r2SCAN run on amorphous InGaZnO4, Zn atom (bonded to 5 O; to 4 O without the defect; 3.96 Å from the defect) at an O vacancy holding one H (charge -1; as H on metal; the missing O was bonded to 1 Ga and 2 Zn; nearest metals Ga at 1.8 Å, Zn at 2.1 Å, In at 2.5 Å, Zn at 3.0 Å and Zn at 3.4 Å) (remark: not checked against measurements; a learned potential made the glass; metals trap two of the electrons, and in HSE06 such forms are almost never as stable as charge +1; includes a lasting rearrangement of the glass; without the cell's charged background, about 0.2 eV higher per unit of positive charge; with the core hole its sign may differ) finished: initial-state ΔBE(Zn 1s) vs. the Zn mean in the defect-free film = -0.17 eV, Zn 1s binding energy shift in the initial-state approximation, relative to the same atom without the defect = -0.62 eV
r2SCAN run on one excess Na atom in hydrogenated a-SiCN at 39 at.% H, q = +1, E_F = E_g/2 above the VBM, average of the lowest-energy sites of all cells (remark: not checked against measurements; the glass is a bond-switching model; the glass settled further in some cells) finished: heat of solution relative to bulk Na = -0.36 eV, E_sol vs. isolated Na atom = -1.43 eV
PBEsol on HSE06 geometries run on 4H-silicon carbide, Ti-for-Si substitution, 4H polytype, charge -1, spin 1/2, on the quasi-cubic site of Si, about C1 symmetry, nucleus: Si with 4 C at 1.83 to 1.90 Å, 3.15 Å from the atom with the most spin (remark: not fully relaxed; sensitive to the k-mesh) finished: integrated spin magnetization in the atom's Voronoi volume = 0.013 electrons
LAK on r2SCAN geometries run on amorphous mixed oxide of indium, gallium and zinc in the atomic proportions 1:4:1, Zn atom (bonded to 5 O; 3.84 Å from the defect) at an O vacancy holding one H (charge -1; as H on metal; the missing O was bonded to 1 In and 2 Ga; nearest metals Ga at 1.5 Å, In at 1.6 Å, Ga at 2.3 Å, Ga at 3.3 Å and Zn at 3.6 Å) (remark: such values missed their lab check; a learned potential made the glass; metals trap two of the electrons, and in HSE06 such forms are almost never as stable as charge +1) finished: ⁶⁷Zn quadrupole coupling constant (C_Q) = -17.0 MHz
scalar-relativistic r2SCAN run on neutral I atom interacting with a neutral Tl atom in vacuum, lowest electronic state identified finished: excitation energy from the lowest to the next electron configuration found at 0.45 Å = 0.22 eV, excitation energy from the lowest to the next electron configuration found at 0.5 Å = 0.01 eV, excitation energy from the lowest to the next electron configuration found at 0.6 Å = 0.49 eV, excitation energy from the lowest to the next electron configuration found at 0.8 Å = 0.44 eV, excitation energy from the lowest to the next electron configuration found at 0.9 Å = 0.43 eV
PBE0-D3(BJ) run on gaseous PhEt, PhEt: ethylbenzene finished: electric dipole moment = 0.42 D, HOMO eigenvalue = -6.97 eV, calculated HOMO–LUMO separation = 6.73 eV, ZPE = 412.8 kJ mol⁻¹, standard molar entropy S°_m(298 K) = 350 J/(mol K)
CCSD(T)//ωB97X-D3(BJ) run on gas-phase DEA channel GaH₂(NH₃) + e⁻ → GaH₂⁻ + NH₃ (remark: not checked against measurements) finished: E_th (thermochemical, 0 K) = -0.49 eV
rev-vdW-DF2//r2SCAN+rVV10 run on HF adsorbed on bare monoclinic ZrO2(-111), coverage 0.75 per nm², reacted: split into F (on Zr) and H (on O), 1 F-H bond opened (remark: not checked against measurements; other products may be lower) finished: reactive adsorption energy from the gas (negative if exothermic) = -1.84 eV
r2SCAN+rVV10 run on Cu monomer at an A step (square microfacet) on Al(111) (remark: this method missed its lab check on metal adatoms) finished: energy change on adsorbing a free atom at the step's foot (negative if bound) = -4.112 eV
PBE0-D3(BJ) run on the gas-phase reaction Al(CH3CH(CH2)CH3)2(acac) → Al(CH3CH(CH2)CH3)2 + acac, acac: acetylacetonate (remark: not checked against measurements) finished: molar enthalpy of reaction at 298 K = 557.9 kJ mol⁻¹, Δ_rS(298 K, 1 bar) = 237 J/(mol K)
r2SCAN+rVV10//rev-vdW-DF2 run on an adlayer of OH on Rh(211), 1.07 nm² cell (remark: the slab's lower magnetic state isn't used) finished: adsorbate formation energy averaged over the layer, 0.9 nm⁻², with chemical potentials set by H₂O(g) and H₂(g) = -0.70 eV, adsorbate formation energy averaged over the layer, 3.7 nm⁻², with chemical potentials set by H₂O(g) and H₂(g) = -0.57 eV, adsorbate formation energy averaged over the layer, 5.6 nm⁻², with chemical potentials set by H₂O(g) and H₂(g) = -0.46 eV, adsorbate formation energy averaged over the layer, 7.5 nm⁻², with chemical potentials set by H₂O(g) and H₂(g) = -0.39 eV, adsorbate formation energy averaged over the layer, 11.2 nm⁻², with chemical potentials set by H₂O(g) and H₂(g) = -0.30 eV, adsorbate formation energy averaged over the layer, 15.0 nm⁻², with chemical potentials set by H₂O(g) and H₂(g) = -0.16 eV
rev-vdW-DF2 run on one copper atom on an unsupported 1H-phase TaS₂ monolayer with one sulfur vacancy on the upper side (remark: the same calculation in r2SCAN+rVV10 missed its lab check) finished: binding energy at the global-minimum site with respect to the free atom, positive if bound = 3.07 eV, E_TS − E_free atom for penetration through the sheet = -0.32 eV, relative energy of the deepest site (zero: Cu atom in its bulk) = 0.53 eV, transition-state energy for passing through the sheet, relative to bulk Cu = 3.28 eV, energy change from an adatom on the pristine sheet to the most stable site = -0.01 eV, energy at the top of the pass-through path measured from the adatom state on the pristine monolayer = 2.74 eV
ωB97X-D3(BJ) run on gaseous AlH(NH3)⁺, doublet, cation of: amminehydridoaluminium finished: Hirshfeld partial charge on aluminum = 0.66 e, Hirshfeld charge of the lone H atom attached to the central Al atom = -0.10 e, stockholder (Hirshfeld) charge on the ammine group = 0.44 e, Hirshfeld spin population ρ_spin(Al) = 0.81, spin population (Hirshfeld) of the terminal hydrogen attached to the central aluminum = 0.12, net Hirshfeld spin of the NH3 fragment = 0.07
HSE06 on r2SCAN+rVV10 geometries run on a (111) superlattice of perovskite SrTiO3 and CaHfO3, 3 and 1 cation planes in turn, stress-free, space group R3 (remark: not checked against measurements) finished: calculated band gap = 4.14 eV
optB88-vdW//rev-vdW-DF2 run on dissociation of adsorbed CH₃N(CH₃)CH₂C(CH₃)(O)O into adsorbed CH₃N(CH₃)CH₂C(CH₃)O and O on Cu(111) (remark: the same calculation in rev-vdW-DF2 missed its lab check; the top lies below the separated reactants or products) finished: barrier height from the adsorbed reactant to the transition state = 0.28 eV
TASK on r2SCAN geometries run on hafnium-doped R3m InGaZnO₄ with a dopant concentration of 1.4×10²¹ cm⁻³ (11.1% of the zinc sites), host crystal with unmixed Ga and Zn layers at its undoped r2SCAN lattice constants, regularly spaced neutral dopants, without spin-orbit effects (remark: not checked against measurements) finished: band velocity at E_F normalised to the undoped value after correction for band folding by the dopant array = 1.01, unfolded spectral weight at the Fermi level = 97 %, Hf band character at E_F = 1.0 %, wavefunction weight of the undoped band on the replaced atom at k_F = 1.1 %